Calculations on monoclinic Ag7Cu2Pd2 (C2/m) with DFT (r2SCAN) yield a n(Pd 4d) per atom summed over filled states of 9.5, a normalized first moment of the occupied Pd 4d projected density of states about E_F of -2.45 eV, a n(Cu 3d) per atom summed over filled states of 9.8, a normalized first moment of the occupied Cu 3d projected density of states about E_F of -2.36 eV, a n(Ag 4d) per atom summed over filled states of 9.9 and a normalized first moment of the occupied Ag 4d projected density of states about E_F of -4.62 eV.
With r²SCAN+rVV10, we obtain for orthorhombic FrInTe (Cmcm) a fraction of incident sunlight absorbed by an opaque specimen of 70 %, a T_vis of a 10 nm film of 71 %, a width of the hyperbolic region of 0.45 eV and an avg. Im ε_inter for λ from 800 to 2500 nm of 5.6.